DFT results

At the PBEsol level, Ti3Zn (Pm-3m) shows a calculated band-gap energy of 0.00 eV.
According to HSE06+D3, a sheet of In2SeTe (P-3m1) (1 layer) has a calculated band-gap energy of 1.93 eV.
According to PBEsol, the (010) surface plane of AgAl5Co2Cu2 (Cm) (8.0 Å film) has a calculated band-gap energy of 0.00 eV.
According to HSE06, AsInSeZn (R3m) has a calculated band-gap energy of 0.95 eV.
According to r2SCAN, the (010) surface plane of Cd3LiO4Rb (Cm) (7.3 Å film) has a calculated band-gap energy of 1.43 eV.
According to r2SCAN, Cu3LaNiSc (P3m1) has a calculated band-gap energy of 0.00 eV.
According to HSE06, the (100) surface of IrNi3B2 (C2/m) (11.3 Å film) has a calculated band-gap energy of 0.00 eV.
According to HISS, Ta2TiSiC4 (P3m1) has a calculated band-gap energy of 0.00 eV.
According to LDA, HSSc (P-6m2) has a calculated band-gap energy of 0.73 eV.
According to HSE06, TiNbNi2Zn2 (P-3m1) has a calculated band-gap energy of 0.00 eV.
At the PBEsol+DMFT level, the (100) surface of LiFeO3 (Pnna) (4.8 Å film) (remark: not the ground state) shows a calculated band-gap energy of 0.55 eV.
According to HSE06, Al4LaY5 (P4/mmm) has a calculated band-gap energy of 0.00 eV.
At the HISS level, CoFe3Pt4 (P4/mmm) shows a calculated band-gap energy of 0.00 eV.
According to HSE06, IrV3 (Fm-3m) has a calculated band-gap energy of 0.00 eV. Experiment gives IrV3 (A15, Pm-3n) a band gap of 0 eV (a metal, no gap).
According to HISS+SOC, the (11-20) surface plane of AsHgP (R3m) (5.2 Å film) has a calculated band-gap energy of 1.13 eV.
At the sX-LDA level, the (110) surface plane of Al2IrRh (Fm-3m) (10.5 Å film) shows a calculated band-gap energy of 0.00 eV.
At the WC level, AgCdCuSe4Sn (C2) shows a calculated band-gap energy of 0.00 eV.
At the LDA level, SbS2 (C2/m) shows a calculated band-gap energy of 0.98 eV.
At the r2SCAN+rVV10+SOC level, the (11-20) surface of MgZn4S4Te (R3m) (7.9 Å film) shows a calculated band-gap energy of 2.39 eV.
According to r2SCAN, the (010) surface plane of GaIn5Y6 (Cmmm) (15.6 Å film) has a calculated band-gap energy of 0.00 eV.
According to r2SCAN+D3(BJ), the (11-20) surface plane of delafossite cuprous aluminate (R-3m) (5.7 Å film) has a calculated band-gap energy of 1.88 eV.
According to HSE06, a (010) film of AlTa3 (about 10 Å thick (on the ordered crystal's own axes), with Ga for the outermost Al) has a calculated band-gap energy of 0.00 eV.
At the HSE06 level, the (010) surface plane of AgCaS3Y (P21/m) (7.8 Å film) shows a calculated band-gap energy of 2.77 eV.
According to r2SCAN+D4, the (11-20) surface of Cd4ZnS4Se (R3m) (8.2 Å film) has a calculated band-gap energy of 2.12 eV.